{"compound": "BeCuGaSe3", "space_group": "Cm", "method": "r²SCAN+rVV10", "atomic volume [Å³/atom]": 19.9}
{"compound": "NbV3O8", "space_group": "Cm", "method": "r²SCAN+U", "atomic volume [Å³/atom]": 12.2}
{"compound": "AlCoRuTi", "space_group": "F-43m", "method": "DFT-r2SCAN", "atomic volume [Å³/atom]": 12.9}
{"compound": "Ga3MnNi4", "space_group": "R-3m", "method": "DFT-r2SCAN", "atomic volume [Å³/atom]": 12.0}
{"compound": "I6Na2RbY", "space_group": "R3", "method": "r²SCAN+rVV10", "atomic volume [Å³/atom]": 41.4}
{"compound": "Na4ReN3", "space_group": "Cc", "method": "DFT-r2SCAN", "atomic volume [Å³/atom]": 16.3}
{"compound": "TaNiP", "space_group": "P-62m", "method": "DFT-r2SCAN", "atomic volume [Å³/atom]": 12.8}
{"compound": "C3Sc4", "space_group": "I-43d", "method": "DFT-r2SCAN", "atomic volume [Å³/atom]": 13.3}